| Crystal | System | Functional | Remark | Stable charge state at the VBM of amorphous In$_{3}$GaZn$_{2}$O$_{8}$ [e] | Stable charge state with the Fermi level at the conduction band minimum of a-In$_{3}$GaZn$_{2}$O$_{8}$ [e] |
|---|---|---|---|---|---|
| indium vacancy with 2 incorporated hydrogen atoms near the interface of amorphous Al$_{2}$O$_{3}$ on amorphous In$_{3}$GaZn$_{2}$O$_{8}$ | distance from interface 1 into the amorphous In$_{3}$GaZn$_{2}$O$_{8}$: 2.3 Å | HSE | one site in one model; shallow levels aren't counted | 2 | -1 |
| O-vacancy defect near the interface of an amorphous HfO$_{2}$ film on amorphous In$_{3}$GaZn$_{2}$O$_{8}$ | distance from interface 1 into the amorphous In$_{3}$GaZn$_{2}$O$_{8}$: 2.9 Å | TASK | one site in one model; shallow levels aren't counted; includes a wider rearrangement of the stack; a lower structure may be missing | 2 | 0.00 |